First-principles data

| Compound | Space group | System | Theory | Remark | Result |
|---|---|---|---|---|---|
| Co | Fm3̄m | kink in the {100}-microfaceted close-packed step (A step) on the (111) surface, non-reconstructed (659) vicinal model, 8.6 Å between kinks, 8.1 Å terraces | LDA on rescaled PBEsol geometries | the same calculation in r2SCAN+rVV10 missed its lab check | kink energy 185 meV; inverse linear density of thermal kinks estimated at 25 °C with no kink–kink interaction 170 nm; inverse linear density of thermal kinks estimated at 200 °C with no kink–kink interaction 12 nm; inverse linear density of thermal kinks estimated at 400 °C with no kink–kink interaction 3.2 nm |
| RuAl | Pm-3m | adsorbed atomic N on the (110) surface, unreconstructed, with the step along [1-11], on the vicinal (5 4 -1) surface with terraces 10.9 Å wide, one N per 10.3 Å of step, with N at the step, bonded to 1 Ru of the terrace and 1 Ru of the step's foot | PBEsol | not checked against measurements; on a coarse k-mesh; may be a saddle | site energy referenced to the most favourable position at the step 0.73 eV |
| O interstitial near the amorphous HfO₂/amorphous InGaZn₄O₇ interface | - | in a-InGaZn₄O₇, 5.1 Å from interface 2, bonded to 2 Ga + 2 Zn for q = 0 and 2 Ga + 2 Zn for q = -2 | TASK | one site in one model; the defect moves or rebonds away from this site; the same calculation in HSE06 missed its lab check | disproportionation energy U_eff for 2 D^q → D^(q+1) + D^(q−1), q = -1 -0.35 eV |
| monoclinic ZrO₂ | - | substitutional Ni impurity at the Zr site, total magnetic moment 2 μB for q = -2 and 1 μB for q = -3 | DD-r2SCAN | one vibration describes it poorly; such values missed their lab check | Huang–Rhys factor for lattice relaxation after the charge-state change -3 → -2, evaluated in charge state -2 55; energy of the effective phonon mode at charge -2, 1D configuration coordinate for the -2/-3 transition 25 meV; energy of the effective phonon mode at charge -3, 1D configuration coordinate for the -2/-3 transition 18 meV |
| attack of aqueous HF₂⁻, accompanied by NH₄⁺, that breaks the Ge–Ge bond of the Ge cluster model GeH₂(OH)-GeH₃ | - | 1 M pre-complexed etchant, +3 explicit H2O, direct reaction, no adduct formed | B3LYP-D4/C-PCM | this method missed its lab check; ωB97M-V's barriers for Ge and SiGe are far above those from measured etch rates | Gibbs free energy increase at 25 °C between the two points that define the ωB97M-V barrier 142.7 kJ/mol |
| NiAl | Pm3̄m | Pd randomly substituted for Ni, concentration 50% on the nickel sublattice, 25.0 per 100 sites overall | LDA on PBEsol geometries | - | DOS at E_F 0.35 states/(eV atom) |
| HfSiO₄ | I4₁/amd | substitutional Sb impurity at the Hf site, charge -2, spin 1/2, about D2d symmetry, nucleus: Si with 4 O at 1.61 to 1.63 Å, 3.66 Å from the atom with the most spin, mean of 4 alike | r2SCAN on HSE06 geometries | this charge is never the stable one | local spin population from Voronoi analysis 0.000 electrons |
| polar orthorhombic (Pca21) Hf0.5Zr0.5O2 with La on 3.12% of the cation sites and P on 3.12% of the cation sites | - | stress-free, one quasi-random Hf15Zr15LaPO64 cell, uniform polarization reversal through the tetragonal structure | LDA | not checked against measurements | energy barrier for polarization reversal 27.3 meV per formula unit; E_reversed − E_initial (dopants fixed in place) -5.8 meV per formula unit; c-axis spontaneous polarization, half the polarization change on switching 44.1 μC/cm2 |
| wurtzite GaN | P63mc | Al on Ga's site next to Al on Ga's site, charge 0, atom: N with 2 Al at 1.90 to 1.91 Å and 2 Ga at 1.96 Å, 1.9 Å from the defect | r²SCAN | - | net Bader charge on N in the ground state -2.00 e; change in N Bader charge relative to the perfect crystal -0.39 e |
| gaseous MgCp(NEt2) | - | name: (cyclopentadienyl)(diethylamido)magnesium | G0W0@ωB97X-D3(BJ)//ωB97X-D3(BJ) | not checked against measurements | binding energy of occupied level 14, counted from the highest, with levels of like energy grouped 15.6 eV; binding energy of occupied level 15, counted from the highest, with levels of like energy grouped 17.5 eV; binding energy of occupied level 16, counted from the highest, with levels of like energy grouped 18.0 eV; binding energy of occupied level 17, counted from the highest, with levels of like energy grouped 18.7 eV; binding energy of occupied level 18, counted from the highest, with levels of like energy grouped 19.8 eV; binding energy of occupied level 19, counted from the highest, with levels of like energy grouped 22.5 eV |
| gaseous BCl2(dmp) | - | name: dichloro(3-dimethylaminopropyl)borane | binary-encounter-Bethe (BEB) theory on G0W0 levels//ωB97X-D3(BJ) | this method missed its lab check | total electron-impact ionization cross section at the peak 25.6 Å² |
| tetragonal (P42/nmc) phase of Hf₀.₇₅Zr₀.₂₅O₂ doped with Mg on 6.25% of cation sites, with 3.12% of the O sites vacant for charge compensation | - | cell and ions relaxed to zero stress, single Hf₂₃Zr₇Mg₂O₆₂ SQS cell | r2SCAN+rVV10 | the tetragonal cell is distorted, and is tetragonal only on average | ρ 9.096 g/cm3; effective phonon frequency of the polar modes 254 cm-1 |
| reaction Cu(dmap)2* → Cu(dmap)* + dmap* on Al/Cu-terminated θ-CuAl2(101) | - | dmap: 1-dimethylamino-2-propoxide | rev-vdW-DF2 | this method missed its lab check; a bond is so stretched that an adsorbate may be little more than its pieces; it probably has a faster way to split | forward barrier E_a,fwd, referenced to the adsorbed reactant 0.22 eV |
| Ti2AlN | P63/mmc | Mn migration by the vacancy mechanism, on Al's site, paired with a vacancy of Al | RPBE on r2SCAN geometries | the same calculation in r2SCAN missed its lab check | diffusion activation energy at constant vacancy concentration 0.75 eV |
| RuCp2 adsorbed on Ge(111), with one Cl on each top Ge atom | - | molecular adsorption, coverage 0.80 nm⁻² | r2SCAN+rVV10 | the gap nearly closes, so it's sensitive to the cell and method | adsorbate net charge from Bader analysis 0.07 e; ΔE_vac on adsorption -0.31 eV |
| SnO₂ with an amorphous structure | - | reaction Sn-O + NH3 → Sn-NH2 + H-O of one molecule with one Sn-O bond, averaged over 3 representative bonds | PBE0-D3(BJ) on r2SCAN+rVV10 geometries | the same calculation in r2SCAN+rVV10 missed its lab check on reaction energies; a learned potential made the glass; the search is unsure in glasses with a metal; at some sites the attacked bond doesn't fully break; at some sites it includes a lasting rearrangement of the glass | Δ_rE relative to the infinitely separated molecule and glass, negative if exoergic 1.72 eV |
| reaction Ir(PF₃)* → Ir* + PF₃* on Si-terminated IrSi(011) (axes b < a < c) precovered with 16.5 Si per nm² | - | periodic surface cell of 1.57 square nanometres | optB88-vdW//rev-vdW-DF2 | the same calculation in rev-vdW-DF2 missed its lab check on clean surfaces' barriers; the surface itself rearranges; only an estimate, as no saddle converged; it binds differently on the clean surface | transition-state destabilisation relative to the clean surface, both energies referenced to the gas (positive = less stable) -1.95 eV |
| Si₂N₂O with an amorphous structure | - | reaction Si-O + CH3OH → Si-OCH3 + H-O of one molecule with one Si-O bond, at one 1.63 Å bond picked for a low transition state and for a low product, with the attacked Si bonded to 3 O and 1 N, and the leaving O to 2 Si at an angle of 120° to the bond, before the molecule comes | r2SCAN+rVV10 | a learned potential made the glass | Bader atomic charge Q of the attacked silicon centre 3.19 e; q_Bader(leaving O) -1.62 e |
| BPSG with an atomic ratio B:P:Si = 3:2:14 (modeled as Si₂₈B₆P₄O₇₅) | - | reaction P-O + HCl → P-Cl + H-O of one molecule with one P-O bond, one scissile bond (1.57 Å, chosen for a low TS), attacked P center bound to 4 O, leaving-group O to 1 P and 1 Si at 151° to the scissile bond | r2SCAN on r2SCAN+rVV10 geometries | the same calculation in r2SCAN+rVV10 missed its lab check on reaction energies; the glass is a bond-switching model | Δ_rE relative to the infinitely separated molecule and glass, negative if exoergic 0.09 eV |
| HCHO on the (110) surface of molybdenum precovered with 2.9 (CH₃)₃CN species per nm² | - | periodic surface cell of 1.75 square nanometres | rev-vdW-DF2 | - | minimum adsorbate–surface C–Mo distance 2.26 angstrom; minimum adsorbate–surface H–Mo distance 2.05 angstrom; minimum adsorbate–surface O–Mo distance 2.12 angstrom; largest C-H bond length inside the adsorbate 1.16 angstrom; C–O bond distance in the adsorbate 1.44 angstrom |
| cuprite Cu₂O | - | Na–Zn complex (Na_{Cu}–Zn_{Cu}), charge -1, atom: Na with 4 O at 2.16 to 2.48 Å, part of the defect | PBEsol ΔSCF on r2SCAN geometries | such values missed their lab check, which had only other elements | Na 1s BE shift referenced to the sodium-on-copper defect with charge 0 -0.63 eV |
| monoclinic HfO₂ | - | Sr–Ta complex (Sr_{Hf}–Ta_{Hf}), charge -1, atom: Ta with 7 O at 1.90 to 2.25 Å, part of the defect | r2SCAN ΔSCF | such values missed their lab check, which had only other elements; the frozen core may make Ta's shifts 10 to 20% too large | Ta 4f BE shift referenced to the tantalum-on-hafnium defect with charge +1 -0.63 eV; initial-state contribution to the Ta 4f core-level shift relative to substitutional Ta on the Hf site in charge state +1 -0.66 eV; final-state relaxation contribution to the Ta 4f BE shift (reference: Ta on the Hf sublattice at charge +1) 0.03 eV |
| 4H-SiC | - | Cl–P complex (Cl_{C}–P_{Si}), 4H polytype, 0 charge state, C site with 4 Si neighbors at 1.88–1.90 Å and Si site with 4 C neighbors at 1.89–1.90 Å | r²SCAN | such values missed their lab check | C 1s binding energy shift from the defect-free crystal in the initial-state approximation, for one atom 2.2 Å from the defect centre (lower value of 2 site types at this distance) 0.69 eV; mean C 1s BE shift vs. defect-free bulk in the initial-state approximation (2 atoms 2.2 Å from the defect centre, higher-valued of 2 groups at this distance) 0.77 eV; initial-state C 1s core-level binding-energy shift relative to the perfect crystal, averaged over 4 atoms 3.4 Å from the defect center 0.41 eV; initial-state C 1s core-level binding-energy shift relative to the perfect crystal, averaged over 3 atoms 4.1 Å from the defect center -0.04 eV |
| otherwise bare Ge(001)-(2×1) | - | reaction CH3* + H* → CH4(g) (recombinative desorption) at facing atoms of two dimer rows (Ge-CH3 and Sn-H), 2.56 nm² simulation cell | RPBE//r2SCAN+rVV10 | r2SCAN+rVV10 missed its lab check on barriers | forward reaction barrier, E_a,fwd 1.76 eV; energy barrier of the reverse surface reaction, from adsorbed products 2.05 eV |
| amorphous In-Zn oxide (In:Zn = 5:1) | - | Zn atom (neighbours O at 1.95, 2.05, 2.05 and 2.19 Å; H at 1.89 Å; nearest metal In at 3.06 Å; 1.89 Å from the defect) at an O vacancy holding one H (charge +1; as H on metal; the missing O was bonded to 3 In and 1 Zn; nearest metals In at 1.8 Å, In at 2.0 Å, Zn at 2.2 Å, In at 2.4 Å and In at 3.4 Å) | HSE06 ΔSCF on r2SCAN geometries | not checked against measurements; a learned potential made the glass; includes a lasting rearrangement of the glass; without the cell's charged background, about 0.2 eV higher per unit of positive charge | core-electron binding energy shift ΔCEBE of Zn 2p from the Zn mean in the defect-free film 0.50 eV |
| diffusion of the N vacancy along the Σ5 (310)[001] symmetric tilt grain boundary in rock-salt TiN | - | - | r²SCAN | not checked against measurements | defect formation energy at the boundary minus that of the same defect in bulk TiN -0.36 eV |
| OH-terminated α-cristobalite SiO₂(101) bearing 4.9 single Si–OH groups per square nanometer | - | C atom (bonded to H, 2 C and Y; one of 12 alike) of intact adsorbed Y(EtCp)3, adsorbate coverage of 0.61 per nm² | HSE06 ΔSCF on r2SCAN+rVV10 geometries | not checked against measurements | core-level C 1s binding-energy shift (relative to C bonded to H, 2 C and Y in gaseous Y(EtCp)3, a mean over 12 such atoms) -0.42 eV |
| the gas-phase dissociative ionization e⁻ + TiCl3(dmae) → TiCl2(dmae)⁺ + Cl + 2 e⁻ | - | dmae: 2-dimethylaminoethoxo | ωB97M-V//ωB97X-D3(BJ) | not checked against measurements | 0 K thermochemical limit for the reaction 10.20 eV |
| amorphous In-Ga-Zn oxide (In:Ga:Zn = 3:2:1) | - | In atom (with a share of the trapped electrons; neighbours O at 2.09, 2.10, 2.22 and 2.22 Å; nearest metal Ga at 2.70 Å; 3.15 Å from the defect) at interstitial H (charge -1; as a hydroxyl; nearest metals Ga at 2.3 Å, In at 2.3 Å, In at 2.6 Å, In at 2.9 Å and Ga at 2.9 Å) | HSE06 on r2SCAN geometries | such values missed their lab check, which had only other elements; a learned potential made the glass; it may ionize in a larger cell; metals trap two of the electrons, and in HSE06 such forms are almost never as stable as charge +1 | ¹¹⁵In quadrupolar coupling constant C_Q 259 MHz; electric-field-gradient (EFG) asymmetry η 0.41 |
| planar-constrained hexagonal h-AlN with 16.7% of the cations replaced by Zn and 16.7% by Ti | - | wz (0001) in-plane lattice, ε_∥ = -3%, 1 SQS, Al₃₂Zn₈Ti₈N₄₈ | PBEsol | not checked against measurements | energy relative to the wurtzite film 527.0 meV per formula unit |
| Al₇BN₈ | Cm | interstitial Ta atom, ordered phase of the alloy | r2SCAN with HSE06 band edges | a lower state may be missing; the guest may have taken a host atom's site; spin-orbit coupling matters here, and is left out; less sure for a partly filled d or f shell; the host's gap may be too narrow | charge-state transition level (2+/0) referenced to the VBM 2.90 eV; charge-state transition level (2+/0) under the CBM 2.18 eV |
| α-Al2O3 | R-3c | Mg on Al's site next to a vacancy of Al, in its lowest form at each charge | HSE06 | the pair may not be bound; the supercell may bias an open shell's anisotropy; not checked against measurements | lowest principal value of the force dipole tensor at defect charge q = -3, Fermi level at the top of the valence band (positive when it dilates the crystal) 7.3 eV; intermediate principal double-force moment of the defect (elastic dipole, positive = expansive), charge -3, Fermi level at the top of the valence band 22.7 eV; elastic dipole tensor, max. principal value (q = -3, E_F at VBM, > 0 for expansion) 26.3 eV |